When GaAgBr2I2 [P1] is calculated with r2SCAN+D3(BJ)-ATM, the mean high-frequency relative permittivity is 3.591 and the static refractive index n(0) averaged over directions is 1.895. When Zn4CdBeS2TeSe3 [P1] is calculated with r2SCAN+D3(BJ), the mean high-frequency relative permittivity is 6.302 and the static refractive index n(0) averaged over directions is 2.510. When LaGaO3 (lanthanum gallate) [P6_3/mmc] is calculated with GAM, the mean high-frequency relative permittivity is 4.361, the static refractive index n(0) averaged over directions is 2.088 and the Δn (n_e − n_o) is -0.013. We ran r2SCAN+D3(BJ) on tetragonal double perovskite GaSr2SbO6 and found that its mean high-frequency relative permittivity is 3.961, its static refractive index n(0) averaged over directions is 1.990 and its Δn (n_e − n_o) is 0.008. When InAlN2 [P-4m2] (ε = +3% along [100], all other strain components zero) is calculated with SOGGA11 (remark: doubtful), the mean high-frequency relative permittivity is 6.316 and the static refractive index n(0) averaged over directions is 2.513. When Sr2CaSbBrCl2 [P4/mmm] is calculated with DFT-LDA, the mean high-frequency relative permittivity is 4.791 and the static refractive index n(0) averaged over directions is 2.189. We ran r²SCAN on K2Au2SeS [Pmc21] and found that its mean high-frequency relative permittivity is 4.042 and its static refractive index n(0) averaged over directions is 2.010. When PbMg3SeTe3 [P3m1] is calculated with AK13, the mean high-frequency relative permittivity is 4.974 and the static refractive index n(0) averaged over directions is 2.230. When SrIn2O4 [Pnma] (+0.8% biaxial strain in the (001) plane) is calculated with r2SCAN+D3(BJ), the mean high-frequency relative permittivity is 4.204 and the static refractive index n(0) averaged over directions is 2.050. We ran GGA-PBEsol on Al2Ga2NP3 [C2] (remark: doubtful) and found that its mean high-frequency relative permittivity is 9.370 and its static refractive index n(0) averaged over directions is 3.061. When Zn5S4Te [I-4] is calculated with r2SCAN+D3(BJ)-ATM, the mean high-frequency relative permittivity is 5.983, the static refractive index n(0) averaged over directions is 2.446 and the Δn (n_e − n_o) is -0.006. We ran r2SCAN+D3(BJ)-ATM on TaNa2RbSe4 [I-42m] and found that its mean high-frequency relative permittivity is 4.041, its static refractive index n(0) averaged over directions is 2.010 and its Δn (n_e − n_o) is 0.010. In the lab, unstrained SnO2 (rutile, P42/mnm) shows an electronic permittivity of 3.92 (low temperature) and a refractive index of 1.9968 (tetragonal). When α-PbO2-type SnO2 [Pbcn] (+5.4% shear strain between [010] and [100]) is calculated with DFT-LDA, the mean high-frequency relative permittivity is 4.546 and the static refractive index n(0) averaged over directions is 2.132. We ran GGA-PBEsol on BeSiAs2 [Pna21] (remark: doubtful) and found that its mean high-frequency relative permittivity is 10.85 and its static refractive index n(0) averaged over directions is 3.294. We ran r²SCAN on Mg2Cd2SSe3 [Amm2] and found that its mean high-frequency relative permittivity is 5.025 and its static refractive index n(0) averaged over directions is 2.242. We ran r²SCAN on HgNa2Te2 [I4/mmm] and found that its mean high-frequency relative permittivity is 4.646 and its static refractive index n(0) averaged over directions is 2.155. When Sc4S2TeSeH4 [C2/m] is calculated with GGA-PBEsol (remark: doubtful), the mean high-frequency relative permittivity is 12.97 and the static refractive index n(0) averaged over directions is 3.601. We ran GGA-PBEsol on Ba3SrH4N4 [Imm2] (remark: doubtful) and found that its mean high-frequency relative permittivity is 4.770 and its static refractive index n(0) averaged over directions is 2.184. Experimentally, SrCO3 (Pnma) has a refractive index of 1.61 (at 589 nm). When SrCO3 [P21/m] is calculated with r²SCAN, the mean high-frequency relative permittivity is 2.623 and the static refractive index n(0) averaged over directions is 1.619. We ran AM05 on WAl2O6 [P-31m] and found that its mean high-frequency relative permittivity is 5.282, its static refractive index n(0) averaged over directions is 2.298 and its Δn (n_e − n_o) is 0.204. When In3Sc3BN7 [R3m] is calculated with GGA-PBEsol (remark: doubtful), the mean high-frequency relative permittivity is 11.64 and the static refractive index n(0) averaged over directions is 3.412. When Mg4TeS2Se [Pmm2] is calculated with r²SCAN, the mean high-frequency relative permittivity is 4.267 and the static refractive index n(0) averaged over directions is 2.066. When Cd3SbClI2 [Pm] is calculated with GGA-PBEsol (remark: doubtful), the mean high-frequency relative permittivity is 5.985 and the static refractive index n(0) averaged over directions is 2.446. We ran r²SCAN on BaCu2TiTe3Se [P1] (remark: doubtful) and found that its mean high-frequency relative permittivity is 9.215 and its static refractive index n(0) averaged over directions is 3.036.